Calculated properties

compound & space group & theory & remark & alloy formation enthalpy from the Immm parent compounds ScTe$_{2}$ and YTe$_{2}$ [meV atom⁻¹] \\
\hline
Sc$_{3}$YTe$_{8}$ & C2 & optPBE-vdW & doubtful: it includes the strain energy of another functional's geometry & 7.817 \\